Task: estimate the DFT (r2SCAN) result for La3SbBiAs (C2/c).
Answer: ΔEf -1.54 eV per atom

Q: What does hybrid DFT (HSE06) give for Ca2AgPt3 (R-3m)?
A: The ΔEf is -0.81 eV per atom.

Q: What does r2SCAN+D3(BJ)-ATM give for Cs3TlF4 (R3m)?
A: The ΔEf is -2.65 eV per atom.

Q: What does DFT (LDA) give for Ga4PBi3 (R3m) (remark: doubtful: it includes the strain energy of another functional's geometry)?
A: The ΔEf is 0.03 eV per atom.

Task: estimate the DFT (r2SCAN) result for CuAuZnPbSe4 (I-4).
Answer: ΔEf -0.32 eV per atom

Q: What does r2SCAN+D3(BJ) give for HfV2S2Se3Te (Cm)?
A: The ΔEf is -0.99 eV per atom.

Q: What does hybrid DFT (HSE06) give for CsRb3TeHI (Imm2)?
A: The ΔEf is -1.00 eV per atom.

Task: estimate the PET-OMat-S+D3(BJ) (machine-learned potential) result for AsSeBr (R3m).
Answer: ΔEf -0.40 eV per atom

Q: What does DFT (LDA) give for CdBiP (I212121)?
A: The ΔEf is 0.07 eV per atom.

Task: estimate the hybrid DFT (HSE06) result for YCu2Al3 (P6/mmm).
Answer: ΔEf -0.48 eV per atom

Task: estimate the DFT (r2SCAN) result for ordered Hf0.5Zr0.5N (I41/amd).
Answer: ΔEf -1.91 eV per atom

Q: What does DFT (r2SCAN) give for ordered Rb0.5K0.5F (R-3m)?
A: The ΔEf is -2.91 eV per atom.